Computed values

Crystal & Symmetry & System & Method & Remark & Result & experiment \\
\hline
ZrO2 & P42/nmc & H substituting for O, 1 in 16 & SevenNet-0 (machine-learned potential) & - & substitution energy 4.68 eV & - \\
CoRu (10$\bar{1}$0) & P$\bar{3}$m1, no. 164 & 6.9 Å film & DFT (PBE) & - & magnetic moment 0.85 μB/atom & - \\
GePt$_2$Si (100) & Pmn2$_1$, no. 31 & 9.1 Å film & PET-OMat-S (machine-learned potential) & - & surface energy 1.18 J/m2 & - \\
antimony triselenide (Sb$_2$Se$_3$) & - & 2D sheet & DFT (PBEsol) & - & formation energy -0.20 eV/atom & - \\
zirconium diselenide (ZrSe$_2$) & - & 2D sheet & DFT (PBE) & - & electron affinity 5.12 eV & - \\
Al$_2$EuSi$_2$ (11$\bar{2}$0) & P$\bar{3}$m1, no. 164 & 8.4 Å film & DFT (PBE) & - & surface energy 0.94 J/m2 & - \\
stishovite (silicon dioxide) & - & - & SevenNet-0+D3(BJ) (machine-learned potential) & - & formation energy -2.77 eV/atom & formation enthalpy = -874.4 kJ/mol (stishovite, 298 K) \\
fluorite calcium fluoride & - & neutral hydrogen interstitial defect (H$_\text{i}$), 24-atom cell & DFT (PBE) & - & net spin moment of the cell 1 μB; largest spin moment on one atom 0.721 μB & - \\
Al$_{10}$As$_4$PSb$_5$ & P1, no. 1 & - & BLYP+D3(BJ) & doubtful: it includes the strain energy of another functional's geometry & energy of mixing from Al5P3As2 and Al5Sb3As2 in the Imm2 structure 10.71 meV/atom & - \\
antimony sulfide (Sb$_2$S$_3$) & - & 2D sheet & HSE06+D3(BJ) & - & theoretical band gap 1.76 eV & - \\
CoNiPd & P3m1, no. 156 & - & DFT (PBEsol) & - & elastic constant C12 155.1 GPa; elastic constant C13 127.4 GPa; elastic constant C33 391.1 GPa; elastic constant C44 84.45 GPa; largest spin moment on one atom 1.859 μB & - \\
SnCSi6 & Pm & - & DFT (PBE) & - & volume 18.8 Å³/atom & - \\
Li3Al2 & R-3m & (0001) surface, 14.1 Å film & r2SCAN meta-GGA & doubtful: it includes the strain energy of another functional's geometry & surface energy 2.09 J/m2 & - \\
AlGaP$_2$ (110) & I$\bar{4}$2d, no. 122 & 5.8 Å film & r2SCAN+D3(BJ) & - & electron affinity 5.01 eV & - \\
Cd$_3$Se$_2$Te & P3m1, no. 156 & - & PET-OMat-S (machine-learned potential) & - & formation energy -0.56 eV/atom & - \\
NiPdSi$_2$ (010) & Pmn2$_1$, no. 31 & 10.7 Å film & r2SCAN meta-GGA & - & work function 4.81 eV & - \\
Bi2InSbTe6 & - & neutral Sb-on-Te antisite (next to 1 Bi and 2 In) in a sheet, 20-atom cell & PBE0@PBE & doubtful & theoretical widest gap near the Fermi level 0.783 eV & - \\
PbSSnTe & R3m, no. 160 & neutral missing tin atom (v$_\text{Sn}$), 28-atom cell, from the pure elements & PET-OMat-S (machine-learned potential) & - & formation energy 0.93 eV & - \\
YInSSe2 & R3m & sheet, 3 layers & PBE+D3(BJ) & doubtful & electron affinity 6.70 eV & - \\
CoFe$_4$ & I4/m, no. 87 & - & HSE06 hybrid DFT & - & largest spin moment on one atom 3.085 μB & - \\
orthorhombic NiGe & Pnma & - & DFT-LDA & - & formation energy -0.39 eV/atom & - \\
Ge$_3$LaRh & I4mm, no. 107 & - & MS2 & doubtful: it includes the strain energy of another functional's geometry & formation energy -0.83 eV/atom & - \\
MoAlB MAB phase & Cmcm & (001) surface, 4.6 Å film & vdW-DF & doubtful: it includes the strain energy of another functional's geometry & surface energy 2.56 J/m2 & - \\
MgO$_2$Sn & Aem2, no. 39 & 2D sheet, 2 layers & HSE06@PBE & - & electron affinity 3.43 eV & - \\